Formula & Symmetry & System & Functional & Remark & Result \\
\hline
orthorhombic ordered Sc3.5Ga1.5N & Cmmm & V_Ga[0] (next to 2 Ga and 10 Sc), relative to the pure elements, supercell of 24 atoms & r2SCAN meta-GGA & - & formation energy 2.97 eV \\
trigonal ordered Mg1.5Zn0.5IrSi & P3m1 & Cu_Mg (next to 4 Ir, 4 Mg and 3 Si), 1-in-12 replacement & PET-OMat-S (machine-learned potential) & - & substitution energy 0.42 eV \\
cubic Ag3KSe4Zr & P-43m & - & r2SCAN meta-GGA & - & bulk modulus 31 GPa \\
WC-type niobium nitride & - & - & LDA (VWN) & - & density of states within about 0.4 eV of the Fermi level 0.165 states/eV per atom \\
rhombohedral CuSr & R-3m & - & HSE06 hybrid DFT & - & density of states within about 0.2 eV of the Fermi level 0.479 states/eV per atom \\
hexagonal Ru5W & P-62m & (10-10) face, 16.3 Å slab & r2SCAN meta-GGA & - & surface energy 3.42 J/m² \\
Zr2TiSnTe8 & P2/m & sheet, 2 layers & DFT-LDA & - & density of states within about 0.2 eV of the Fermi level 0.331 states/eV per atom \\
HfAgGe2 & P4/nmm & (101) surface, 3.6 Å film & r2SCAN meta-GGA & - & work function 4.52 eV \\
tetragonal Ni3Ti5 & P4/mmm & (110) face, 6.3 Å slab & HSE06 hybrid DFT & - & density of states within about 0.2 eV of the Fermi level 0.705 states/eV per atom \\
monoclinic O8Sr2Zr3 & C2/m & - & HSE06 hybrid DFT & - & volume 15.3 Å³ per atom \\
tetragonal AlBCu2S4 & I-4 & - & HSE06 hybrid DFT & - & volume 16.4 Å³ per atom \\
cubic CuPt7 & Fm-3m & Sn_Pt (next to 2 Cu and 10 Pt), 1-in-28 replacement & HSEsol & - & density of states within about 0.4 eV of the Fermi level 0.719 states/eV per atom \\
orthorhombic Pd5V & Cmmm & - & r2SCAN+rVV10 & - & density of states within about 0.2 eV of the Fermi level 0.978 states/eV per atom; spin polarisation near the Fermi level 48.81 %; largest spin moment on one atom 1.625 μB \\
tetragonal AgAuMn & I4mm & (110) face, 11.7 Å slab & DFT (PBEsol) & doubtful & spin polarisation near the Fermi level -25.89 % \\
rhombohedral bismuth ferrite & R3c & Si_Fe, 1-in-6 replacement & DFT (PBEsol) & doubtful: the moment doesn't fit the electron count, so bands are partly filled on this k-mesh & net spin moment of the cell 4.215 μB; largest spin moment on one atom 3.558 μB \\
hexagonal molybdenum mononitride (MoN) & P6_3/mmc & O_N, 6.25% O substitution & DFT (PBEsol) & - & density of states within about 0.4 eV of the Fermi level 0.454 states/eV per atom \\
rhombohedral AuCu2Sn3 & R-3 & (11-20) face, 10.9 Å slab & DFT (PBEsol) & - & work function 4.36 eV \\
orthorhombic ordered In0.75Ga0.25Te & Cmmm & Te_Ga[0], relative to the pure elements, supercell of 32 atoms & HSE06 hybrid DFT & doubtful: it includes the strain energy of another functional's geometry & formation energy 0.90 eV \\
tetragonal Ge3Ir4ScSr2 & P-4m2 & In_Ge (4-fold site), 1-in-12 replacement & SOGGA & - & substitution energy 0.05 eV \\
SrZrSe3 & Pnma & (010) surface, 7.9 Å film & HISS & - & electron affinity 3.68 eV \\
tetragonal Al4CoGd2Ge2 & I4/mmm & - & DFT (PBEsol) & - & formation energy -0.70 eV per atom \\
trigonal Ga2Pt2ScSr & P-3m1 & (11-20) face, 8.8 Å slab & r2SCAN+SOC & - & work function 3.63 eV \\
SrPdCuAsSb & P4/nmm & - & DFT (PBEsol) & - & formation energy -0.65 eV per atom \\
rhombohedral Mg2MnO6Pb & R3 & Li_Mg (site 1 of 2), 1-in-8 replacement & MS-PBEl & doubtful: it includes the strain energy of another functional's geometry & substitution energy 3.42 eV \\
triclinic Ba2Cl2NiO10Te4 & P-1 & V_Te[0] (3-fold site), cell size N_atoms = 38 & r2SCAN meta-GGA & - & net spin moment of the cell 2 μB; largest spin moment on one atom 0.881 μB \\
tetragonal AuBaGeZn2 & I4mm & V_Zn[0], cell size N_atoms = 25 & HSE06 hybrid DFT & - & density of states within about 0.4 eV of the Fermi level 0.304 states/eV per atom \\
orthorhombic ordered Hf0.5Zr0.25Ti0.25Ir2Zn & Imm2 & - & AM05 & - & density of states within about 0.4 eV of the Fermi level 0.371 states/eV per atom \\
Sc5GeTe4 & I4/m & (100) surface, 9.1 Å film & optPBE-vdW & - & density of states within about 0.2 eV of the Fermi level 0.695 states/eV per atom \\
rhombohedral Nb7Rh6 & R-3m & (10-11) face, 13.3 Å slab & DFT-LDA & - & density of states within about 0.2 eV of the Fermi level 1.101 states/eV per atom \\
orthorhombic CoPtRuV & Pmmm & Pt_V[0], cell size N_atoms = 32 & r2SCAN meta-GGA & - & density of states within about 0.4 eV of the Fermi level 0.870 states/eV per atom \\
trigonal AuPdS4V2 & P-3m1 & In_V, 1-in-8 replacement & PET-OMat-S (machine-learned potential) & doubtful: the cell isn't fully relaxed & substitution energy 4.34 eV \\
tetragonal GaPd9Zr2 & P4/mmm & - & PBEsol+DMFT & - & largest lasting moment of a d shell in the paramagnet 0.000 μB; largest instantaneous moment of a d shell 0.660 μB \\